| formula | space group | system | method | remark | change in the relaxed work of separation per Cr atom (its segregation energy from the crystal to the new surface, negative if it embrittles) [eV] | relative change in the relaxed work of separation (from the pure crystal's) [%] |
|---|---|---|---|---|---|---|
| Mo | Im-3m | (100) cleavage with Cr replacing Mo atoms at the fracture plane, Cr coverage 2.52 atoms nm⁻² or 1 per 4 primitive 1×1 cells, no net cell charge, cleavage through a 1.58 Å interlayer gap | r²SCAN+rVV10 on r²SCAN geometries | the same calculation in r2SCAN missed its lab check; r2SCAN probably overstates the clean faces' magnetism | -1.00 | -5.4 |